[DFT (r2SCAN)] La₄Te₃SeS₃ in C2: mean distance from the La site to its 7 nearest neighbours = 3.120 Å